LaCoNi (P-6m2), neutral interstitial Co, cell size N_atoms = 24 | HSE06 | spin polarization ratio near the Fermi energy: -13.32 % | cell spin magnetic moment: 15.87 Bohr magnetons | highest spin magnetic moment among all atomic sites: 1.932 Bohr magnetons